Computed values

Compound, Symmetry, System, Method, Remark, Substitution energy [eV]
BaMg9Al3, C2/m, "point defect Zn_Mg (10-fold site), substituted fraction x = 1/36", DFT (r2SCAN), -, -0.2
LiBa2AlS4, P2_1/m, "point defect Cl_S (site 1 of 3), substituted fraction x = 1/16", r²SCAN+D3(BJ)-ATM, -, 1.0
lanthanum orthoantimonate, C2/c, "point defect Ba_La, substituted fraction x = 1/8", hybrid DFT (HSE06), -, 5.2
Co2AlSi2, P-3m1, "V substituting for Al, 1 in 6", hybrid DFT (HSE06), -, 0.5
Hf3Pt4Si4, C2/m, "point defect Ni_Si (next to 3 Hf and 6 Pt), substituted fraction x = 1/12", DFT (r2SCAN), -, 1.4
palmierite-type strontium orthovanadate, -, "point defect Na_Sr (10-fold site), substituted fraction x = 1/6", r²SCAN+D3(BJ)-ATM, -, 5.7
Sr2PdCu3Sn4, C222, "point defect Zr_Sr, substituted fraction x = 1/6", DFT-PBEsol, -, 1.5
Sr4BiTe3, Pm-3m, "point defect I_Te, substituted fraction x = 1/12", rVV10, doubtful: it includes the strain energy of another functional's geometry, -1.2
Ta5Cu4Ge4, P-1, "point defect Nb_Ta (11-fold site), substituted fraction x = 1/10", r²SCAN+SOC, doubtful: it includes the strain energy of another functional's geometry, -0.3
Ba2InReO6, Fm-3m, "point defect Hg_In, substituted fraction x = 1/4", MACE-MPA-0 (machine-learned potential), doubtful, 2.2
Ge3Si, Pmm2, "point defect As_Ge (next to 4 Ge), substituted fraction x = 1/24", DFT (r2SCAN), -, 0.6
MgPbSSe, P-6m2, "P substituting for S (next to 6 Mg), 1 in 8", r²SCAN+rVV10, -, 2.9
LiInP2O7, P21, "Mg substituting for Li, 1 in 6", MACE-MPA-0 (machine-learned potential), doubtful: the cell isn't fully relaxed, -1.0
K2PtCl6-type rubidium hafnium chloride, -, "point defect Sc_Hf, substituted fraction x = 1/4", DFT-PBEsol, -, 1.9
Bi3InS6, Cm, "point defect Se_S (site 3 of 6), substituted fraction x = 1/18", rVV10, -, 0.2
BaBiO3, R3, "P substituting for Bi (site 2 of 2), 1 in 8", WC, doubtful: it includes the strain energy of another functional's geometry, -3.0